At the PBEsol level, a neutral Bi-on-In antisite in BiInO3 (space group R32) (30-atom cell, from the pure elements) shows a defect formation enthalpy ΔHf of 0.89 eV.
At the PET-OMat-S (machine-learned potential) level, a neutral N vacancy (site 2 of 4) in WMoN2 (space group P3m1) (32-atom cell, from the pure elements) shows a defect formation enthalpy ΔHf of 1.11 eV.
According to PBEsol, a neutral cobalt self-interstitial (Co_i) in Co3NiSi8 (space group Cmmm) (24-atom cell, from the pure elements) has a defect formation enthalpy ΔHf of -0.08 eV.
According to PET-MAD-S 1.6 (machine-learned potential), a neutral tellurium self-interstitial (Te_i) in GST-124 (GeSb2Te4) (space group R3m) (28-atom cell, from the pure elements) (remark: doubtful: it includes the strain energy of another functional's geometry) has a defect formation enthalpy ΔHf of 2.12 eV.
According to PBE, a neutral vacant arsenic site (VAs) (site 3 of 4) in ordered Ga0.2Al0.8P0.2As0.8 (space group R3m) (40-atom cell, from the pure elements) (remark: doubtful) has a defect formation enthalpy ΔHf of 3.77 eV.
At the r2SCAN level, a neutral vacant silicon site (VSi) in ordered Sn0.25Ge0.25Si0.5O2 (space group C2/m) (36-atom cell, from the pure elements) (remark: doubtful: it includes the strain energy of another functional's geometry) shows a defect formation enthalpy ΔHf of 14.31 eV.
At the LDA level, a neutral vacant selenium site (VSe) (site 2 of 2) in ordered MoSSe0.5Te0.5 (space group P3m1) (36-atom cell, from the pure elements) (remark: doubtful: it includes the strain energy of another functional's geometry) shows a defect formation enthalpy ΔHf of 3.20 eV.
At the PET-OMat-S (machine-learned potential) level, a neutral Ni vacancy in Co2NiSi6 (space group P-3m1) (36-atom cell, from the pure elements) shows a defect formation enthalpy ΔHf of 2.43 eV.